DFT results

DFT-r2SCAN gives a hafnium dopant on a silicon site in zircon-type ZrSiO$_{4}$ (remark: this charge state isn't settled) a shortest Hf–O separation, defect charge +3 of 1.91 angstrom, an off-center displacement of Hf (charge state +3) of 1.45 angstrom, a shortest Hf–O separation, defect charge 0 of 1.88 angstrom and an off-center displacement of Hf (charge state 0) of 0.00 angstrom.